When gaseous PMe2(OiPr) (name: isopropoxydimethylphosphine) is calculated with ωB97M-V//ωB97X-D3(BJ), the P 3p share of the orbital emptied by vertical ionization is 54 %, the P 3s share of the orbital emptied by vertical ionization is 14 %, the O 2p share of the orbital emptied by vertical ionization is 13 %, the H 1s share of the orbital emptied by vertical ionization is 8 %, the C 2p share of the orbital emptied by vertical ionization is 8 % and the root-mean-square radius of the orbital emptied by vertical ionization is 1.7 Å. We ran G0W0@ωB97X-D3(BJ)//ωB97X-D3(BJ) on gaseous GeH (name: germylidyne radical) (remark: not checked against measurements) and found that its binding energy of occupied level 1 (counted from the highest, with levels of like energy grouped) is 7.7 eV, its binding energy of occupied level 2 (counted from the highest, with levels of like energy grouped) is 10.1 eV, its binding energy of occupied level 3 (counted from the highest, with levels of like energy grouped) is 10.5 eV, its binding energy of occupied level 4 (counted from the highest, with levels of like energy grouped) is 16.1 eV and its binding energy of occupied level 5 (counted from the highest, with levels of like energy grouped) is 16.8 eV. When an O atom (neighbours Ga at 1.80 Å (which has 4 O), Zn at 1.93 Å (4 O), In at 2.25 Å (6 O)) in a-InGaZnO4 (cooling rate 270 K/ps) (defect-free, quenched sample 4, 1 eV broadening, energy scale calibrated to ZnO's measured peak) is calculated with r²SCAN with half a core hole (remark: such values missed their lab check; a learned potential made the glass), the peak energy of the O K-edge absorption (5th of 5 peaks) is 546.4 eV. We ran spin-polarized r²SCAN+rVV10 on geometries relaxed without spin on the TiN/o-Hf0.5Zr0.5O2/TiN stack in short circuit ((001)-oriented Pca2_1 film, Ti-terminated (111) electrodes) (8 cation planes thick, ordered alloy, rock-salt TiN strained to fit the film, abrupt single-domain model, polarization counted from cubic fluorite, polarized from bottom to top, with one added O atom between cation planes 7 and 8 from the bottom, one per 79 Å², neutral cell) (remark: not checked against measurements; the added atom left the layer that it was put in; the film became distorted at an interface) and found that its formation energy of the added O (relative to O2 at 0 K, uncorrected) is -4.93 eV.